Within MS-B86bl, Ag4 Cd6 Sr1 (P6̄m2) is found to have a density of electronic states g(E) within roughly 0.4 eV on either side of the Fermi level of 0.399 states/eV per atom.
Within PET-MAD-S 1.6 (machine-learned potential), Fr2 Pd3 Te4 (Fmmm) is found to have a compression modulus of 17 GPa.
Cl6 K2 Sc1 Tl1 (R3) was studied in r2SCAN, where its cell parameter a equals 7.563 angstrom and its cell length c equals 19.15 angstrom.
Within r2SCAN, an Ag2 In1 Sr2(101) slab (P4/mbm) (9.4 Å slab) is found to have a computed energy gap of 0.00 eV.
Within r2SCAN, an As2 In3 P1(100) slab (I4̄m2) (4.3 Å slab) is found to have a CBM depth below vacuum of 3.53 eV.
Within PBEsol, Pt substituting for Pd in PdAgZn2 (Fm-3m) (1 in 8) is found to have a density of electronic states g(E) within roughly 0.4 eV on either side of the Fermi level of 0.308 states/eV per atom.
Within r2SCAN, a zinc selenide(001) slab (P4₂/mnm) (12.0 Å slab) is found to have an average nearest-neighbor distance of 2.391 angstrom, a slab thickness d between the centres of the outermost atoms of 10.38 angstrom and a shortest nearest-neighbor distance of 2.357 angstrom.
Within HSE06, Ir2 La1 O2 P2 Y1 (P4mm) is found to have a density of electronic states g(E) within roughly 0.4 eV on either side of the Fermi level of 0.239 states/eV per atom.
A neutral Sr vacancy in SrAg6Sn2 (P4/mmm) (36-atom cell) was studied in BEEF-vdW, where its density of electronic states g(E) within roughly 0.4 eV on either side of the Fermi level equals 0.340 states/eV per atom.
Within MACE-MPA-0+D3(BJ) (machine-learned potential), Al_Si in Mg1 O7 Si2 Sn1 (C2) (substitution level 1/6) is found to have an energy of substitution of 1.31 eV.
Within LDA, the (11-20) surface of KAgF6 (R-3m) (11.5 Å film) is found to have a surface energy γ of 0.25 J m-2.
A (10-10) film of TiCoGe (about 10 Å thick (on the ordered crystal's own axes), with Pd for the outermost Co) was studied in LDA, where its density of electronic states g(E) within roughly 0.2 eV on either side of the Fermi level equals 0.889 states/eV per atom.
A (100) slab of Rh1 Sr1 Zn1 (roughly 9 angstroms thick, using the ordered phase's crystallographic axes, outermost rhodium atoms replaced by ruthenium) was studied in PBEsol+DMFT, where its largest persistent d-electron local moment in the paramagnet equals 0.391 μB, its largest instantaneous d-shell magnetic moment equals 1.450 μB and its quasiparticle mass enhancement equals 1.349.
Mg2HgZn5S8 (P3m1) was studied in HSE06, where its computed maximum bandgap in the neighbourhood of the Fermi energy equals 2.167 eV and its computed energy separation between the highest filled and lowest empty states equals 2.167 eV.
The (100) surface of Pd5Au2Te (I4/mmm) (8.1 Å film) was studied in r2SCAN, where its vacuum work function equals 4.94 eV.
Within r2SCAN, Mn_Nb in strontium aluminum niobate (Fm3̄m) (substitution level 1/4) is found to have an energy of substitution of 5.72 eV.